Task: estimate the r2SCAN result for CuFeBr2I2 in P1 ((001) biaxial strain, ε = +1%).
Answer: magnetization M 0.00 Bohr magnetons per atom

Task: estimate the PBEsol result for TbOF in P4/nmm.
Answer: magnetization M 2.00 Bohr magnetons per atom

Task: estimate the PBEsol result for the Fe-Ni-Zn compound FeNi9Zn2 in P4/mmm ((001) biaxial strain, ε = -2%).
Answer: magnetization M 0.49 Bohr magnetons per atom

Q: What does PBEsol+SOC give for CrGaBr2F in P4/mmm (FM state)?
A: The magnetization M is 0.80 Bohr magnetons per atom.